Computed values

DFT-r2SCAN predicts that an O vacancy with added N near the interface of amorphous Al2O3 on bixbyite In2O3(001) (2.4 Å into the bixbyite In2O3 from interface 1) (remark: one site in one model; the passivant doesn't stay bonded at the defect; the defect moves or rebonds away from this site; includes a wider rearrangement of the stack; an unsure charge correction; the same calculation in HSE06 missed its lab check) has an E<sub>V</sub>-referenced ε(+5/+4) of bixbyite In<sub>2</sub>O<sub>3</sub> of 0.38 eV.